formula & space group & case & functional & remark & result \\
\hline
Sr2YOsO6 & P21/c & (010) surface, ending in O over O and Sr, from the bulk band edges & HSE & - & ionization potential (IP) 5.57 eV \\
La2MgPt4Si3 & P-4m2 & (001) surface, ending in Pt over La and, on the other side, ending in MgSi over Pt & r²SCAN & - & average surface energy 1.39 J/m^2; azimuthally averaged mean surface stress (tensile > 0) 1.7 N/m \\
2H-MoS2 & P63/mmc & P on S's site next to W on Mo's site & HSE & - & binding energy (p-type limit, E$_F$ = E$_v$, positive means attraction) -0.04 eV; binding energy (E$_F$ = E$_v$ + E$_g$/2, positive means attraction) -0.04 eV; binding energy (n-type limit, E$_F$ = E$_c$, positive means attraction) -0.04 eV; binding energy (neutral defects, positive means attraction) -0.04 eV \\
delta-vanadium(III) nitride & - & isolated Si solute atom & r²SCAN & it replaces V; with a chemical potential of -1.42 eV for the replaced atom & heat of solution with respect to the pure elemental solute -0.09 eV \\
(10$\bar{1}$0) trigonal HfRu$_3$Ga$_2$ surface & P$\bar{3}$m1 & top layer half a layer of HfRu, then RuGa & r²SCAN & - & E$_{surf}$ 2.53 J/m^2 \\
Cd5OS4 & I-4m2 & N on O's site & r2SCAN with HSE06 band edges & - & ZPL position for hole capture by a center of charge -1 1.58 eV; structural relaxation energy after a defect of charge -1 captures a hole 0.45 eV; mean phonon energy E$_{ph}$ for capture of a hole by the -1 charge state 25 meV; Huang–Rhys factor S (lower bound, hole capture, q = -1) 17.9; classical nonradiative hole-trapping barrier (defect charge -1 before capture) 0.72 eV; peak photon energy emitted if hole capture by the -1 charge state is radiative 1.14 eV \\
PtS & P42/mmc & S vacancy, in the growth that favours it most & r2SCAN with HSE06 band edges & further charges may be stable & E$_f$(q = 0, E$_F$ = E$_{VBM}$) 2.75 eV \\
(101) melilite-type Na$_2$LiBe$_2$F$_7$ surface & - & top layer F (out of 3 F), then Na, 2 F (out of 3 F) and Be & r²SCAN & - & E$_{surf}$ 0.39 J/m^2 \\
β-gallia & C2/m & oxygen-site carbon neighboring gallium-site hafnium & r²SCAN & C_O–Hf_Ga(+5) may not be converged; the host may rearrange around C_O–Hf_Ga(+5) & metastable (5+/4+) thermodynamic transition level above the valence band edge 0.92 eV \\
(101) tetragonal ordered Hf$_{0.5}$Ti$_{0.5}$O$_2$ surface & I$\bar{4}$m2 & top layer O, then Hf, from the bulk band edges & HSE & - & ionization potential (IP) 7.01 eV \\
cubic carbon & Fd$\bar{3}$m & substitutional cerium & DD-RSH-CAM & - & (2+/+) thermodynamic transition level above the valence band edge 0.87 eV; (2+/+) thermodynamic transition level below the conduction band edge 4.71 eV; (+/0) thermodynamic transition level above the valence band edge 1.53 eV; (+/0) thermodynamic transition level below the conduction band edge 4.05 eV; (0/-) thermodynamic transition level above the valence band edge 4.93 eV; (0/-) thermodynamic transition level below the conduction band edge 0.64 eV \\
Sr6SeS5 & C2/m & Sr vacancy, site 8j at 0.25 0.33 0.75 & r2SCAN+rVV10 with HSE06 band edges & - & number of singly occupied orbitals in the +2 charge state 0.00; number of singly occupied orbitals in the -1 charge state 1; number of singly occupied orbitals in the -2 charge state 0.00 \\
monoclinic Sr$_3$W$_2$O$_9$ & C2/c & strontium self-interstitial, under the most favorable growth conditions for the defect & r2SCAN with HSE06 band edges & further charges may be stable & defect formation energy E^f for a mid-gap Fermi level 4.48 eV \\
CdGeAs0.75P1.25 & I-42d & random alloy & r2SCAN+rVV10 & - & ΔH$_f$ -0.14 eV/atom \\
CaPtSi & P213 & (201) surface, ending in Pt over Pt and Si & r²SCAN & - & mean of the two principal surface stresses (tension positive) 0.3 N/m \\
(100) cubic Yb$_2$MgS$_4$ surface & Fd$\bar{3}$m & top layer half a layer of Mg, then Yb$_2$S$_4$ & r²SCAN & - & work function 5.67 eV \\
trigonal RbMgAsI$_6$ & P312 & missing iodine atom & DD-RSH-CAM & - & (+/0) thermodynamic transition level above the valence band edge 2.14 eV; (+/0) thermodynamic transition level below the conduction band edge 1.88 eV; (0/-) thermodynamic transition level above the valence band edge 2.74 eV; (0/-) thermodynamic transition level below the conduction band edge 1.28 eV \\
zinc-blende cadmium(II) sulfide & F$\bar{4}$3m & chromium interstitial & HSE & further charges may be stable & PL band width W(300 K) for hole capture by the +1 state 0.41 eV \\
Zn3Mo2O9 & P21/m & interstitial O & r2SCAN with HSE06 band edges & - & number of singly occupied orbitals in the 0 charge state 0.00; number of singly occupied orbitals in the -1 charge state 1; number of singly occupied orbitals in the -2 charge state 0.00 \\
ZnTi$_{0.625}$Ge$_{0.375}$O$_3$ & R$\bar{3}$ & configurationally random alloy & HSE & - & theoretical electronic band gap 4.74 eV \\
cubic perovskite barium zirconium oxide & - & oxygen vacancy hopping, ion charge: -2, path: the easiest & r2SCAN on a learned potential's paths & - & migration barrier 0.75 eV \\
tetragonal SrMg$_3$TiN$_4$ & I4$_1$/a & magnesium-site vanadium, Wyckoff position 16f (0.02, 0.41, 0.06) & r2SCAN with HSE06 band edges & - & (3+/2+) thermodynamic transition level above the valence band edge 1.71 eV; (3+/2+) thermodynamic transition level below the conduction band edge 1.88 eV; (2+/+) thermodynamic transition level above the valence band edge 2.02 eV; (2+/+) thermodynamic transition level below the conduction band edge 1.58 eV; (+/0) thermodynamic transition level above the valence band edge 2.95 eV; (+/0) thermodynamic transition level below the conduction band edge 0.65 eV \\
monoclinic HfO2 & P21/c & Lu on Hf's site next to a vacancy of O & HSE & at or just beyond a band edge in HSE06 & (2-/3-) thermodynamic transition level above the valence band edge 5.79 eV; (2-/3-) thermodynamic transition level below the conduction band edge -0.10 eV \\
monoclinic rubidium lanthanum tungstate & C2/m & oxygen-site nitrogen, Wyckoff site 4i, x = 0.49, y = 0, z = 0.65 & r2SCAN with HSE06 band edges & further charges may be stable & number of singly occupied orbitals in the +3 charge state 0.00; number of singly occupied orbitals in the +1 charge state 0.00; number of singly occupied orbitals in the 0 charge state 1; number of singly occupied orbitals in the -1 charge state 0.00 \\